Computed values

We ran r2SCAN on interstitial Ar in rutile SnO2 (P42/mnm) (in the lowest form on its migration path) (remark: not checked against measurements) and found that its relaxation volume (charge 0) is 13.4 Å³.

When Be on Ga's site next to Ca on Ga's site in wurtzite GaN (P63mc) (charge -1, spin 1/2, about C1 symmetry, nucleus: Ga with 4 N at 1.92 to 1.96 Å, 1.96 Å from the atom with the most spin) is calculated with DD-PBE0 on HSE06 geometries (remark: the isotropic part lacks core polarization), the isotropic ⁶⁹Ga hyperfine coupling a is -91.1 MHz and the axial ⁶⁹Ga hyperfine coupling b (A∥ = a + 2b) is -1.27 MHz.

We ran RPBE//rev-vdW-DF2 on the surface decomposition Al(CH₂CHCH₂)* → Al* + CH₂CHCH₂* on NiAl(100) terminated by aluminum (remark: the saddle has no imaginary mode on a rigid slab; the barrier may be too low, as DFT didn't follow the whole path; the top lies below the separated reactants or products) and found that its activation barrier from the adsorbed reactant is -0.01 eV.

When an AlS monolayer with the GaSe structure on polar monolayer Ga₂S₃ with the α-In₂Se₃ structure (1×1 on 1×1 cells, the polar layer strained to fit, as the polar layer's dipole switches from away from GaSe-type AlS to toward it) is calculated with rev-vdW-DF2 with spin-orbit coupling (remark: not checked against measurements), the change in the conduction band offset (GaSe-type AlS's edge minus the polar layer's) is -1.466 eV and the change in the mean electrostatic potential at GaSe-type AlS's atoms relative to the polar layer's is 1.384 V.

We ran rev-vdW-DF2 on the band of the Si-N stretch of NH2 bonded to Si (one mode per cell) at the reacting site after the step NH3(g) → NH2* + H* (at two bonded surface atoms (bare Si and bare Si)) on H-terminated Si(110) (apart from the reaction site) (simulation cell of 1.3 nm²) (remark: the product may have lower forms) and found that its mean length of the stretching bonds is 1.743 Å.

We ran harmonic transition-state theory on rev-vdW-DF2 on the reaction Al(CH3)3* → Al(CH3)2* + CH3* on Al-terminated RuAl(100) precovered with 2.5 (EtCp) per nm² (A = 1.61 nm²) (remark: this method missed its lab check on clean surfaces' barriers; the layer rearranges into a higher form than its reference, and a lower one may exist; an adsorbed state may be short-lived; the barrier may be far too high, as the path may not begin at the reactant's lowest pose; the saddle has no imaginary mode on a rigid slab; the search may have missed a lower arrangement of the layer) and found that its log10 of the backward rate constant in s⁻¹ (300 °C, per site at unit coverages) is 9.3.

We ran HSE06 on r2SCAN geometries on an O atom (bonded to 1 In and 2 Ga; 2.85 Å from the defect) at an O vacancy holding one H (charge -1; as H on metal; the missing O was bonded to 1 In and 2 Ga; nearest metals In at 1.9 Å, Ga at 2.0 Å, Ga at 2.8 Å, Ga at 3.5 Å and Ga at 3.6 Å) in amorphous InGaO_x (In/Ga = 1/5) (remark: such values missed their lab check; a learned potential made the glass; it may ionize in a larger cell; metals trap two of the electrons, and in HSE06 such forms are almost never as stable as charge +1) and found that its quadrupole coupling C_Q of ¹⁷O is 4.85 MHz.

When an H atom (of a hydroxyl; nearest O at 0.979 and 2.02 Å; its O has Zn at 2.04 Å (which has 4 O), Zn at 2.05 Å (4 O), In at 2.14 Å (5 O)) at interstitial H (charge +1; as a hydroxyl; nearest metals In at 2.5 Å, Zn at 2.5 Å, Zn at 2.6 Å, Zn at 2.8 Å and Zn at 2.8 Å) in amorphous In-Zn oxide (In:Zn = 1:5) is calculated with HSE06 on r2SCAN geometries (remark: such values missed their lab check, which had only other elements; a learned potential made the glass; includes a lasting rearrangement of the glass), the quadrupole coupling C_Q of ²H is 0.253 MHz and the field-gradient asymmetry η is 0.05.

When an O vacancy near the interface of SiO₂ on strain-relaxed Si₀.₅Ge₀.₅(001) (3.1 Å inside amorphous SiO₂ from interface 1, site coordinated by 2 Si, Fermi level at the valence band maximum of Si₀.₅Ge₀.₅, relative to O₂ molecules) is calculated with HSE06 (remark: one site in one model; not converged with the cell's size; not checked against measurements), the formation energy (charge +2) is 8.81 eV.

We ran LC-ωPBE-D3(BJ)/SMD//B3LYP-D4 with no outer waters on the aqueous conversion of [Sn(H2PO4)2(H2O)] (distorted trigonal pyramidal, singlet, ligand bound by 2 phosphoryl O, protonated at phosphoryl O ×4) to [Sn(H2PO4)2(H2O)2] (seesaw, singlet, ligand bound by 2 phosphoryl O, protonated at phosphoryl O ×4) (balanced by liquid water; ligand, in any protonation state: phosphate) (remark: not checked against measurements) and found that its standard Gibbs energy change at 25 °C is 12.9 kJ/mol.

We ran HISS on C_O with added H near the a-Al₂O₃/a-InGaZnO₄ interface (z = 6.9 Å into amorphous InGaZnO₄, with z = 0 at interface 1) (remark: one site in one model; includes a wider rearrangement of the stack; an unsure charge correction; the passivant doesn't stay bonded at the defect; its depth differs with its charge; not checked against measurements) and found that its binding energy (positive if bound) relative to a free H atom (Fermi level at the VBM of amorphous InGaZnO4) is 6.04 eV, its binding energy (positive if bound) relative to a free H atom (Fermi level at mid-gap of amorphous InGaZnO4) is 4.27 eV and its binding energy (positive if bound) relative to a free H atom (Fermi level at the CBM of amorphous InGaZnO4) is 2.49 eV.

We ran CCSD(T)//ωB97X-D3(BJ) on gaseous In(SiCl3)Cl2 (name: dichloro(trichlorosilyl)indium) (remark: not checked against measurements) and found that its vertical ionization energy is 10.47 eV, its adiabatic ionization energy is 9.65 eV, its vertical electron affinity is 1.12 eV, its adiabatic electron affinity is 2.39 eV and its anion vertical detachment energy is 3.41 eV.

We ran HSE06-D3(BJ)//r2SCAN+rVV10 on the reaction H(g) + SiH2Cl* → SiH2* + HCl(g) (abstraction by a radical) at a surface C atom at a step's edge on 4H-SiC(0001) with bilayer-height steps and H termination away from the reaction site (H on an adjacent C, 2.62 nm² surface cell) (remark: r2SCAN+rVV10 missed its lab check on barriers) and found that its activation barrier (from the adsorbed state) is 0.67 eV, its transition-state energy (relative to the separated reactants) is 0.52 eV, its reverse barrier (from the adsorbed products) is 0.53 eV and its overall barrier (largest rise from any state to a later one, desorption included) is 0.67 eV.

We ran ωB97M-V//ωB97X-D3(BJ) on the gas-phase dissociative electron attachment e⁻ + YCl2(NEt2) → YCl2⁻ + NEt2 (remark: not checked against measurements) and found that its thermochemical threshold energy at 0 K is 2.25 eV.

We ran PBEsol on randomly placed Nb atoms on Sc sites in Al3Sc (Pm-3m) (5.8 per 100 lattice sites, or 23% of the Sc sites) and found that its typical distance from Nb to the nearest Nb is 4.07 Å, its typical distance from Nb to the nearest Sc is 4.02 Å, its typical distance from Nb to the nearest Al is 2.83 Å, its typical distance from Sc to the nearest Sc is 4.03 Å, its typical distance from Sc to the nearest Al is 2.85 Å and its typical distance from Al to the nearest Al is 2.84 Å.

When the ligand transfer O* + Hhfac → O-H* + hfac*, which hands hfac to a top Y atom (originally bonded to 5 O) on clean Y₂O₃(111), bixbyite (D5_3) structure (cell area 1.94 nm²) is calculated with r2SCAN+rVV10 (remark: not checked against measurements), the reaction energy (from the separated reactants to the product) is -3.41 eV and the reaction energy (from the separated reactants to the product, in the surface's lowest form found) is -3.72 eV.

When the reaction Ni(dmap)2* → Ni(CH3N(CH3)CHCH(CH3)O)(dmap)* + H* on Ni/Si-terminated NiSi(111) precovered with 5.2 Cl per nm² (1.54 nm² cell, dmap: 1-dimethylamino-2-propoxide) is calculated with harmonic transition-state theory on RPBE//rev-vdW-DF2 (remark: the layer rearranges into a higher form than its reference, and a lower one may exist; the search may have missed a lower arrangement of the layer; may be too fast, as any rise to the separated fragments isn't counted; the reactant is unbound in this method, so this means little), the log10 of the forward rate constant in s⁻¹ (200 °C) is -0.3, the log10 of the forward rate constant in s⁻¹ (300 °C) is 2.0 and the log10 of the forward rate constant in s⁻¹ (400 °C) is 3.7.

When thermal ALD of Rh on Rh(100) using Rh(CH₂CHCH₂)₃ and H₂O (doses: 10 Pa for 2 s then 100 Pa for 10 s, with 5 s purges) is calculated with a mean-field microkinetic model on rev-vdW-DF2 (worse than guessing on published processes) (remark: this model missed its lab check; the precursor already loosens a ligand as it lands; the model has no sink for the precursor's carbon, so any that stays limits growth; saturation is unsure, as dense layers rebuild the surface; no growth of Rh, with solid C favoured; that may be false, as this functional puts deposition too far uphill), the net Rh growth per cycle (100 °C) is 0.00 atoms/nm².

When the etch step (*N)2(*NH)SiF + HF(g) + H2O(g) → (*N)2SiF2···*NH2 + H2O(g) (HF adding across the Si-N back bond (to *NH), with H2O as the proton's relay; biaxially strained by -4%) on (0001)-oriented β-Si₃N₄ covered by NH₂ and NH species at respective areal densities of 6.0 and 6.0 per nm² (in-plane cell area of 1.38 nm²) is calculated with r2SCAN+rVV10 (remark: this method missed its lab check on barriers; other bonds change too), the activation barrier (from the adsorbed state) is 1.45 eV, the transition-state energy (relative to the separated reactants) is -0.01 eV, the reverse barrier (from an intermediate) is 0.83 eV and the overall barrier (largest rise from any state to a later one, desorption included) is 1.68 eV.

When COOH adsorbed on Mo(110) precovered with 2.3 (EtCp) per nm² (1.75 nm² cell) is calculated with r2SCAN+rVV10//rev-vdW-DF2 (remark: the same calculation in rev-vdW-DF2 missed its lab check on clean surfaces; the clean surface's cell may differ in width), the change in adsorption energy from the clean surface (positive if weaker) is 0.27 eV.

When aluminum-doped α-Ga₂O₃ (R-3c), 3.12% Ga-site substitution, 1.3×10²¹ cm⁻³ (without spin-orbit coupling, periodic arrangement of neutral dopant atoms, undoped bulk r2SCAN cell dimensions) is calculated with r2SCAN (remark: the same calculation in HSE06 missed its lab check), the computed change in the band gap on doping (between the host-like band edges) is 0.031 eV.

We ran PBEsol on r2SCAN geometries on Ir on Si's site in TaSi2 (P6222) (rich limits set by the pure elements or spontaneous vacancies, ignoring other compounds) (remark: not checked against measurements) and found that its solution energy (Ta-rich, Ir from bulk Ir) is 0.22 eV and its solution energy (Si-rich, Ir from bulk Ir) is 1.10 eV.

When an oxygen adatom on osmium (0001) is calculated with transition-state theory on RPBE with r2SCAN+rVV10's prefactor (remark: the same calculation in r2SCAN+rVV10 missed its lab check on barriers), the rate per path of hopping in the easiest direction (25 °C) is 77 s⁻¹, the rate per path of hopping in the easiest direction (100 °C) is 13000 s⁻¹, the rate per path of hopping in the easiest direction (250 °C) is 4.9e+06 s⁻¹ and the rate per path of hopping in the easiest direction (400 °C) is 1.3e+08 s⁻¹.

We ran HSE06 on r2SCAN geometries on a Ga atom (bonded to 4 O; to 5 O without the defect; 3.28 Å from the defect) at interstitial H (charge -1; as a hydroxyl; nearest metals Zn at 2.2 Å, Zn at 2.4 Å, Zn at 2.5 Å, In at 3.0 Å and In at 3.1 Å) in non-crystalline In–Ga–Zn oxide with [In]:[Ga]:[Zn] = 3:2:1 (remark: such values missed their lab check; a learned potential made the glass; the structure isn't a minimum in HSE06; it may ionize in a larger cell; metals trap two of the electrons, and in HSE06 such forms are almost never as stable as charge +1) and found that its quadrupole coupling C_Q of ⁷¹Ga is 24.3 MHz.